Simulation summary

- GaAlSb2 in P-4m2, Cr on Al's site, an ordered alloy: r²SCAN+rVV10 with HSE06 band edges (remark: a further charge may be stable; this method missed its lab check) most positive stable charge state 0.00 e